DFT results

| crystal | space group | system | theory | remark | ⁶⁹Ga quadrupole coupling constant [MHz] | ∫(ρ↑ − ρ↓) dV over the atom's Voronoi cell [electrons] |
|---|---|---|---|---|---|---|
| GaN | - | nitrogen on the gallium site (NGa), charge -2, spin 1, about C1 symmetry, nucleus: Ga with 4 N at 1.91 to 1.93 Å, 1.91 Å from the atom with the most spin | DD-PBE0 on HSE06 geometries | the state is in doubt; the ground state is unsure | 26.4 | 0.056 |
| β-Ga₂O₃ | No. 12 | titanium–lithium complex (TiGa–LiGa), charge +2, spin 3/2, on the Ga site with 4 O at a mean 1.84 Å and the Ga site with 6 O at a mean 2.00 Å, about Cs symmetry, nucleus: Ga with 4 O at 1.82 to 1.89 Å, 3.54 Å from the atom with the most spin, mean of 2 alike | DD-PBE0 on HSE06 geometries | the ground state is unsure | 24.6 | -0.006 |
| ZnGaInO₄ | No. 10 | osmium-for-gallium substitution (OsGa), Ga and Zn ordered in rows, charge 0, spin 3/2, about Cs symmetry, nucleus: Ga with 5 O at 1.84 to 2.24 Å, 3.44 Å from the atom with the most spin, mean of 2 alike | DD-PBE0 on HSE06 geometries | - | 16.7 | 0.014 |
| HfZrO4 | Pc | Ga on Hf's site next to Ga on Hf's site, polar orthorhombic phase, Hf and Zr in alternate (001) planes, charge -1, spin 1/2, about C1 symmetry, nucleus: Ga with 4 O at 1.90 to 1.97 Å, part of the defect, 2.7 Å from the atom with the most spin | DD-PBE0 on HSE06 geometries | this charge is never the stable one | 23.4 | -0.001 |